{"compound": "orthorhombic Li2GeS3 (lithium metathiogermanate)", "space_group": "Cmc21", "method": "rSCAN", "hole mass (harmonic mean over directions) [m_e]": 0.718}
{"compound": "trigonal RbAu3Se2", "space_group": "P-3m1", "system": "uniaxial [0001] strain of +1.5%, laterally clamped", "method": "HSE06@PBE", "computed band gap [eV]": 2.33}